compound & space group & theory & result \\
\hline
Rh2PdAl & P4/mmm & MACE-MPA-0 (machine-learned potential) & elastic constant C$_{44}$ 106.2 GPa; polycrystalline Poisson's ratio ν (Hill average) 0.336; longitudinal acoustic velocity (polycrystalline average) 5.338 km/s; aggregate shear-wave velocity V$_{S}$ 2.651 km/s; elastic-constant Debye temperature T$_{D}$ 364.5 K \\
SrRhGe$_{3}$ & I4mm, no. 107 & SevenNet-0 (machine-learned potential) & elastic constant C$_{44}$ 12.40 GPa; polycrystalline Poisson's ratio ν (Hill average) 0.417; longitudinal acoustic velocity (polycrystalline average) 3.815 km/s; aggregate shear-wave velocity V$_{S}$ 1.437 km/s; elastic-constant Debye temperature T$_{D}$ 176.5 K \\
MgScHf & I4mm, no. 107 & PET-MAD-S 1.6 (machine-learned potential) & elastic constant C$_{44}$ 50.23 GPa; polycrystalline Poisson's ratio ν (Hill average) 0.290; longitudinal acoustic velocity (polycrystalline average) 3.896 km/s; aggregate shear-wave velocity V$_{S}$ 2.118 km/s; elastic-constant Debye temperature T$_{D}$ 247.8 K \\
TaNi$_{6}$Cd & P4/mmm, no. 123 & MACE-MPA-0 (machine-learned potential) & elastic constant C$_{44}$ 102.2 GPa; polycrystalline Poisson's ratio ν (Hill average) 0.292; longitudinal acoustic velocity (polycrystalline average) 5.257 km/s; aggregate shear-wave velocity V$_{S}$ 2.848 km/s; elastic-constant Debye temperature T$_{D}$ 405.7 K \\
Mn2RuAl3 & P4/mmm & MACE-MPA-0 (machine-learned potential) & elastic constant C$_{44}$ 108.3 GPa; polycrystalline Poisson's ratio ν (Hill average) 0.253; longitudinal acoustic velocity (polycrystalline average) 6.026 km/s; aggregate shear-wave velocity V$_{S}$ 3.465 km/s; elastic-constant Debye temperature T$_{D}$ 481.2 K \\
InAuSb$_{2}$ & P3m1, no. 156 & PBEsol & elastic constant C$_{44}$ 8.42 GPa \\
ordered Ga$_{0.2}$Al$_{0.8}$As$_{0.6}$Sb$_{0.4}$ & R3m, no. 160 & PET-OMAD-S (machine-learned potential) & elastic constant C$_{44}$ 29.63 GPa; polycrystalline Poisson's ratio ν (Hill average) 0.268; estimated Vickers hardness (empirical correlation) 4.878 GPa; longitudinal acoustic velocity (polycrystalline average) 4.888 km/s; aggregate shear-wave velocity V$_{S}$ 2.753 km/s; elastic-constant Debye temperature T$_{D}$ 311.2 K \\
Ga$_{2}$AlP$_{2}$As & I$\bar{4}$m2, no. 119 & GFN1-xTB (tight binding) & elastic constant C$_{44}$ 44.56 GPa; polycrystalline Poisson's ratio ν (Hill average) 0.271; estimated Vickers hardness (empirical correlation) 5.326 GPa; longitudinal acoustic velocity (polycrystalline average) 5.480 km/s; aggregate shear-wave velocity V$_{S}$ 3.071 km/s; elastic-constant Debye temperature T$_{D}$ 360.8 K \\
SrCaAuSb & F$\bar{4}$3m, no. 216 & PBEsol & elastic constant C$_{44}$ 19.51 GPa; polycrystalline Poisson's ratio ν (Hill average) 0.276; longitudinal acoustic velocity (polycrystalline average) 3.419 km/s; aggregate shear-wave velocity V$_{S}$ 1.903 km/s; elastic-constant Debye temperature T$_{D}$ 209.6 K \\
Cu$_{3}$In$_{2}$Ge & P6/mmm, no. 191 & MACE-MPA-0 (machine-learned potential) & elastic constant C$_{44}$ 20.33 GPa; polycrystalline Poisson's ratio ν (Hill average) 0.359; longitudinal acoustic velocity (polycrystalline average) 3.819 km/s; aggregate shear-wave velocity V$_{S}$ 1.791 km/s; elastic-constant Debye temperature T$_{D}$ 227.7 K \\
TiCuZnAl & F$\bar{4}$3m, no. 216 & HSE06 & elastic constant C$_{44}$ 81.79 GPa; polycrystalline Poisson's ratio ν (Hill average) 0.324; longitudinal acoustic velocity (polycrystalline average) 5.648 km/s; aggregate shear-wave velocity V$_{S}$ 2.884 km/s; elastic-constant Debye temperature T$_{D}$ 396.9 K \\
LuAgO & P4/nmm, no. 129 & SevenNet-l3i5 (machine-learned potential) & elastic constant C$_{44}$ 12.79 GPa; polycrystalline Poisson's ratio ν (Hill average) 0.405; longitudinal acoustic velocity (polycrystalline average) 3.388 km/s; aggregate shear-wave velocity V$_{S}$ 1.352 km/s; elastic-constant Debye temperature T$_{D}$ 174.4 K \\